Simulation summary

According to PET-MAD-S 1.6 (machine-learned potential), InBN2 (P-4m2) has a volume of 9.9 Å³/atom.
At the Stillinger-Weber (force field) level, ZnCd3SSe2Te (Amm2) shows a volume of 27.0 Å³/atom.